Calculated properties

A (100) slab of Ga6Cu6Zr in Immm, No. 71 was studied in r2SCAN meta-GGA, where its surface energy per unit area equals 1.43 J/m^2.
A (01-18) slab of Sc3NaS4 in R-3m, No. 166 was studied in r2SCAN meta-GGA, where its surface energy per unit area equals 0.54 J/m^2.
Within r2SCAN meta-GGA, the (0001) surface of K2PbF6 in P-3m1 (remark: perhaps lowered by a distortion) is found to have a surface energy per unit area of 0.23 J/m^2.
Within r2SCAN+rVV10, a (101) slab of Mo3Bi2Te3 in P21/m, No. 11 is found to have a surface energy per unit area of 0.28 J/m^2.
Within r2SCAN+rVV10, the (010) surface of Ag2HgSiSe3S in Cm is found to have a surface energy per unit area of 0.47 J/m^2.
Within r2SCAN meta-GGA, the (101) surface of CsKTiMoN4 in Pca21 (remark: may be polar) is found to have a surface energy per unit area of 1.03 J/m^2.
Within r2SCAN+rVV10, a (211) slab of OsRu2Ti3P3 in Cm, No. 8 is found to have a surface energy per unit area of 2.34 J/m^2.
Within DFT (PBEsol), the (331) surface of Os2TiAl in Fm-3m is found to have a surface energy per unit area of 3.11 J/m^2.
A (001) slab of SnGeSeS in Pmc21, No. 26 was studied in r2SCAN+rVV10, where its surface energy per unit area equals 0.28 J/m^2.
Within r2SCAN meta-GGA, the (11-20) surface of PON in R32 (remark: may be polar) is found to have a surface energy per unit area of 1.28 J/m^2.
A (0001) slab of B9C2N9 in R3m, No. 160 was studied in DFT (PBEsol), where its surface energy per unit area equals 3.45 J/m^2.
A (201) slab of orthorhombic iron disilicide (no spin) was studied in r2SCAN meta-GGA, where its surface energy per unit area equals 2.34 J/m^2.